Calculated properties

ordered Ga$_{0.5}$Al$_{0.5}$F$_{2}$ (P2$_{1}$/m) by r2SCAN+D4 => volume 13.3 Å³/atom
CdLiKSe$_{2}$ (P3m1) by r2SCAN with spin-orbit coupling => band gap with spin-orbit coupling in r2SCAN 1.52 eV
Nb$_{3}$Hf$_{2}$ (I4/mmm) by DFT (PBE) => density 10.71 g/cm³, energy above competing phases 84 meV/atom, cohesive energy 6.67 eV/atom, states at Fermi level 1.75 per eV per atom
ordered W$_{0.5}$Mo$_{0.5}$O$_{3}$ (P4mm) by r2SCAN+D4, averaged at 300 K => mean hole mass 1.66 mₑ
Li2HfN2 (P-3m1) by DFT (PBEsol) => electron mass in the lightest direction 0.49 mₑ, electron mass in the heaviest direction 2.77 mₑ, density-of-states mass of the electrons 2.43 mₑ, electrons' distance to the next band at their edge 2.68 eV, electrons' least distance to the next band, among the states near their edge 2.48 eV, hole mass in the lightest direction 0.40 mₑ
CaAs$_{2}$O$_{6}$ (P$\bar{3}$1m) by r2SCAN with independent particles and G0W0's gap => electronic permittivity by independent particles 3.12, Abbe number 70.6, spread of the onset of absorption between polarisations 0.02 eV, absorption coefficient at 230 nm 0.00 per μm
Zn$_{3}$LiKO$_{4}$ (Cm) by hybrid DFT (HSE06) => calculated least direct gap 3.32 eV, density 4.55 g/cm³, energy above competing phases -3 meV/atom
KRbTe (P4/nmm) by r2SCAN+rVV10 => calculated least direct gap 2.32 eV
NaBP2O7 (P2/c) by HSE06, on the structure from r2SCAN+rVV10, of the electrons alone, at long wavelengths => refractive index in HSE06 1.450, birefringence in HSE06 0.041
Li2BiInS4 (Imma) by DFT (r2SCAN) (remark: without LO-TO splitting) => highest zone-center phonon frequency 285 cm-1
InSb$_{2}$S$_{4}$Cl (C2/m) by r2SCAN+rVV10 => hole mass in the heaviest direction 4.58 mₑ, holes' distance to the next band at their edge 0.28 eV, electrons' least distance to the next band, among the states near their edge 0.03 eV, holes' least distance to the next band, among the states near their edge 0.07 eV, mean hole mass within the layers 0.97 mₑ
SnGeTeI2 (P3m1) by r2SCAN+rVV10 (remark: without LO-TO splitting) => highest zone-center phonon frequency 162 cm-1
VHgO$_{3}$ (P$\bar{1}$) by r2SCAN+D4 => formation energy -1.92 eV/atom
ordered Cs$_{0.4}$K$_{1.6}$UO$_{4}$ (C2/m) by r2SCAN+rVV10 => net magnetic moment 0.00 μB/atom
VO(OH)2 (Amm2) by r2SCAN+rVV10 => calculated least direct gap 1.37 eV
PtLiH$_{2}$ (Pmmm) by DFT (r2SCAN) => net magnetic moment 0.00 μB/atom
LuCsS$_{2}$ (P6$_{3}$/mmc) by DFT (r2SCAN) => static dielectric constant 11.5
NaCo2P2 (I4/mmm) by DFT (r2SCAN) => phonon-limited resistivity at 300 K along the best direction in r2SCAN 14.97 μΩ cm, ratio of the highest to the lowest resistivity by direction in r2SCAN 5.94, phonon-limited resistivity at 77 K by Ziman's formula in r2SCAN 2.50 μΩ cm, rise of the phonon-limited resistivity with temperature at 300 K in r2SCAN 0.39 % per K, Drude lifetime of the electrons at 300 K 18.6 fs, plasma energy in r2SCAN 3.57 eV
Ca3SbH(BH4)2 (P21) by DFT (r2SCAN) => volume 13.3 Å³/atom
Ga$_{3}$Tc$_{2}$Ge$_{3}$ (P2$_{1}$/c) by DFT (PBEsol) => formation energy -0.19 eV/atom
HfCaSiO$_{5}$ (C2/c) by DFT (r2SCAN) => net magnetic moment 0.00 μB/atom
CuHfGe$_{2}$ (P4/nmm) by DFT (r2SCAN) => formation energy -0.41 eV/atom
SrB$_{12}$H$_{12}$ (P31c) by DFT (r2SCAN) => volume 9.8 Å³/atom
Sn$_{2}$Cs$_{2}$O$_{3}$ (Pmmn) by r2SCAN+rVV10 => net magnetic moment 0.00 μB/atom